Calculated properties

compound & symmetry & case & method & result \\
\hline
intermetallic FeAl₂ & Fddd, #70 & - & r²SCAN & average on-site IFC (Fe) 173 N/m; average on-site IFC (Al) 164 N/m \\
lithium barium gallium sulfide LiBa₂GaS₄ & P2₁/m, #11 & electrons & HSE06 + spin-orbit coupling & S (900 K, doping 1e+18 cm⁻³) -548 uV/K; S (900 K, doping 1e+19 cm⁻³) -351 uV/K; S (900 K, doping 1e+20 cm⁻³) -168 uV/K \\
Y2S3 & Pnma & electrons & HSE06 + spin-orbit coupling & S (600 K, doping 1e+18 cm⁻³) -484 uV/K; S (600 K, doping 1e+19 cm⁻³) -289 uV/K; S (600 K, doping 1e+20 cm⁻³) -118 uV/K \\
Ga₄SiO₈ & C2/m, #12 & - & r²SCAN & root-mean-square displacement of gallium atoms along a at 298 K 0.064 Å; root mean square displacement (RMSD) of Ga along the crystallographic b axis at 298 K 0.055 Å; 298 K rms displacement ⟨u_c²⟩^(1/2) of gallium atoms 0.062 Å; root-mean-square displacement of silicon atoms along a at 298 K 0.071 Å; root mean square displacement (RMSD) of Si along the crystallographic b axis at 298 K 0.060 Å; 298 K rms displacement ⟨u_c²⟩^(1/2) of silicon atoms 0.065 Å \\
AgMo₃O₆(PO₄)₂ & P2₁/m, #11 & - & r²SCAN+U & single-axis rms displacement u_rms (Ag, 0 K) 0.052 Å; single-axis rms displacement u_rms (Mo, 0 K) 0.034 Å; single-axis rms displacement u_rms (P, 0 K) 0.039 Å; single-axis rms displacement u_rms (O, 0 K) 0.062 Å \\
nickel rhodium arsenide NiRhAs & P4/nmm, #129 & - & r²SCAN & resistivity at 300 K with current parallel to a 12 μΩ·cm; c-axis resistivity at 300 K 16 μΩ·cm \\
cesium manganese phosphide CsMnP & P4/nmm, #129 & at a temperature of 300 K & r²SCAN+rVV10 & 50% thermal conductivity accumulation frequency 43 1/cm; 90% thermal conductivity accumulation frequency 155 1/cm \\
ZnInGeAs₃ & Cm, #8 & - & HSE06 + spin-orbit coupling & σ/τ in the direction of maximum conductivity at zero doping and T = 300 K 0.0079 ×10¹⁸ per Ω m s; σ/τ in the direction of maximum conductivity at zero doping and T = 600 K 0.26 ×10¹⁸ per Ω m s; σ/τ in the direction of maximum conductivity at zero doping and T = 900 K 1.3 ×10¹⁸ per Ω m s; intrinsic conductivity per relaxation time σ/τ at 300 K along the second most conductive axis 0.0047 ×10¹⁸ per Ω m s; intrinsic conductivity per relaxation time σ/τ at 600 K along the second most conductive axis 0.15 ×10¹⁸ per Ω m s; intrinsic conductivity per relaxation time σ/τ at 900 K along the second most conductive axis 0.64 ×10¹⁸ per Ω m s \\